Calculated properties

| crystal | space group | theory | result |
|---|---|---|---|
| Y₈C₂BiSb₃ | Amm2 | MACE-MPA-0 (machine-learned potential) | polycrystalline shear modulus in the Voigt-Reuss-Hill approximation 23.05 GPa; E_VRH 61.80 GPa; highest phonon frequency at q = 0 for the cell used in the calculation 498.8 cm-1; energy of mixing ΔE_mix (reference states: Y₄CSb₂ and Y₄CBi₂, both in space group I4/mmm) 1.033 meV per atom; Poisson's ratio from the Hill-averaged bulk and shear moduli 0.341; polycrystalline longitudinal elastic wave velocity vl 3.985 km s⁻¹ |
| Ca₂Ag | Pnma | PET-OMAD-S (machine-learned potential) | polycrystalline shear modulus in the Voigt-Reuss-Hill approximation 12.17 GPa; E_VRH 31.44 GPa; Poisson's ratio from the Hill-averaged bulk and shear moduli 0.291; polycrystalline longitudinal elastic wave velocity vl 3.558 km s⁻¹; transverse elastic wave velocity in the polycrystal 1.930 km s⁻¹; Debye temperature from elastic constants 202.3 K |
| Cs₂KI₃ | P3̄m1 | PET-OMat-S (machine-learned potential) | polycrystalline shear modulus in the Voigt-Reuss-Hill approximation 4.34 GPa; E_VRH 11.17 GPa; C11 13.83 GPa; C12 5.25 GPa; C13 7.00 GPa; C33 12.75 GPa |
| Li₂TeCl₆ | P3̄1m | SevenNet-0+D3(BJ) (machine-learned potential) | polycrystalline shear modulus in the Voigt-Reuss-Hill approximation 8.50 GPa; E_VRH 21.59 GPa; C11 41.01 GPa; C12 13.77 GPa; C13 5.88 GPa; C33 19.50 GPa |
| CsCdAs | P4/nmm | PET-OMAD-S (machine-learned potential) | polycrystalline shear modulus in the Voigt-Reuss-Hill approximation 13.30 GPa; E_VRH 32.71 GPa; C11 50.00 GPa; C12 7.89 GPa; C13 11.82 GPa; C33 25.24 GPa |
| Pt₂IBr₂Cl₃ | Cc | PET-OMat-S+D3(BJ) (machine-learned potential) | polycrystalline shear modulus in the Voigt-Reuss-Hill approximation 9.56 GPa; E_VRH 24.67 GPa; highest phonon frequency at q = 0 for the cell used in the calculation 328.7 cm-1; energy of mixing ΔE_mix (reference states: PtI₂Br and PtBrCl₂, both in space group C2/c) 6.101 meV per atom; Poisson's ratio from the Hill-averaged bulk and shear moduli 0.291; polycrystalline longitudinal elastic wave velocity vl 2.304 km s⁻¹ |
| Nb₂W₄C₃N₃ | P3m1 | SevenNet-l3i5 (machine-learned potential) | polycrystalline shear modulus in the Voigt-Reuss-Hill approximation 109.8 GPa; E_VRH 296.8 GPa; C11 468.2 GPa; C12 239.0 GPa; C13 255.1 GPa; C33 588.1 GPa |
| NiGe₂ | Fm3̄m | MACE-MPA-0 (machine-learned potential) | polycrystalline shear modulus in the Voigt-Reuss-Hill approximation 34.90 GPa; E_VRH 94.96 GPa; C11 174.6 GPa; C12 82.97 GPa; C44 29.05 GPa; Poisson's ratio from the Hill-averaged bulk and shear moduli 0.361 |
| H₄NI phase III | - | vdW-DF2 | polycrystalline shear modulus in the Voigt-Reuss-Hill approximation 5.91 GPa; E_VRH 15.14 GPa; C11 20.03 GPa; C12 14.22 GPa; C13 4.18 GPa; C33 19.79 GPa |
| Ba₆Mg₆In₄GaGe | P6̄2m | PET-MAD-S 1.6 (machine-learned potential) | polycrystalline shear modulus in the Voigt-Reuss-Hill approximation 13.57 GPa; E_VRH 35.00 GPa; C11 39.45 GPa; C12 15.13 GPa; C13 26.05 GPa; C33 42.01 GPa |
| CaRu2O6 | P-31m | MACE-MPA-0 (machine-learned potential) | polycrystalline shear modulus in the Voigt-Reuss-Hill approximation 29.87 GPa; E_VRH 78.12 GPa; C11 165.1 GPa; C12 83.46 GPa; C13 41.18 GPa; C33 58.53 GPa |
| CaPd3Au2 | P6/mmm | PET-OMat-S (machine-learned potential) | polycrystalline shear modulus in the Voigt-Reuss-Hill approximation 42.05 GPa; E_VRH 111.4 GPa; C11 150.1 GPa; C12 72.25 GPa; C13 77.26 GPa; C33 216.3 GPa |
| Pd12AlCd3 | Im-3m | PET-OMat-S (machine-learned potential) | polycrystalline shear modulus in the Voigt-Reuss-Hill approximation 23.50 GPa; E_VRH 66.72 GPa; highest phonon frequency at q = 0 for the cell used in the calculation 200.3 cm-1; energy of mixing ΔE_mix (reference states: Pd₃Cd and Pd₃Al, both in space group Pm3̄m) 6.656 meV per atom; Poisson's ratio from the Hill-averaged bulk and shear moduli 0.419 |
| Ta₄VMo | P4/mmm | PET-MAD-S 1.6 (machine-learned potential) | polycrystalline shear modulus in the Voigt-Reuss-Hill approximation 64.89 GPa; E_VRH 171.4 GPa; C11 249.2 GPa; C12 117.0 GPa; C13 116.0 GPa; C33 240.9 GPa |
| Pd₆AuIn₈ | R3̄ | PET-OMat-S (machine-learned potential) | polycrystalline shear modulus in the Voigt-Reuss-Hill approximation 28.54 GPa; E_VRH 77.49 GPa; C11 121.1 GPa; C12 73.65 GPa; C13 65.83 GPa; C33 169.4 GPa |
| NbTa₈ | I4/mmm | SevenNet-l3i5 (machine-learned potential) | polycrystalline shear modulus in the Voigt-Reuss-Hill approximation 19.75 GPa; E_VRH 57.32 GPa; C11 235.2 GPa; C12 174.8 GPa; C13 174.7 GPa; C33 234.4 GPa |